DFT results

compound & space group & case & method & strain along the (0001) plane normal [%] \\
\hline
O1 Ti3 & P312 & +1% biaxial strain in the (0001) plane & DFT (PBEsol) & -0.559 \\
ordered HfS$_{0.4}$Se$_{1.6}$ & P-3m1 & +3% biaxial strain in the (0001) plane & PBE+D3(BJ) & -1.286 \\
Si5 Sn1 & P3m1 & +1.2% biaxial strain in the (0001) plane & DFT (r2SCAN) & -0.468 \\
Al2PAs & R3m & -2% biaxial strain in the (0001) plane & DFT (PBE) & 1.021 \\
ordered MoSe$_{0.5}$Te$_{1.5}$ & P-6m2 & +1% biaxial strain in the (0001) plane & rev-vdW-DF2 & -0.489 \\
h-BN & P63/mmc & +1.5% biaxial strain in the (0001) plane & rev-vdW-DF2 & 0.246 \\
Bi1 Se2 Tl1 & R-3m & +2.4% biaxial strain in the (0001) plane & DFT (PBEsol) & -2.832 \\
MgZnGe2O6 & R3 & +1% biaxial strain in the (0001) plane & DFT (PBEsol) & -0.630 \\
ordered In$_{0.5}$Ga$_{0.5}$Se & R3m & +2% biaxial strain in the (0001) plane & PBE+D3(BJ) & -1.495 \\
AlBNAs & P-6m2 & +0.5% biaxial strain in the (0001) plane & PBE+D3(BJ) & -0.148 \\
Ti2SiPb & P-6m2 & -1% biaxial strain in the (0001) plane & DFT (PBEsol) & 0.965 \\
Li7 Nb1 O6 & R3 & +2% biaxial strain in the (0001) plane & DFT (PBEsol) & -1.409 \\
C3 N1 Ti4 & R-3m & -1.2% biaxial strain in the (0001) plane & DFT (PBEsol) & 0.634 \\
In2NAs & P3m1 & -0.75% biaxial strain in the (0001) plane & DFT (PBE) & 0.547 \\
Ag4 In1 & P-6m2 & +1.2% biaxial strain in the (0001) plane & DFT (PBEsol) & -1.027 \\
Ta4AlC3 & P63/mmc & -1.2% biaxial strain in the (0001) plane & DFT (r2SCAN) & 0.938 \\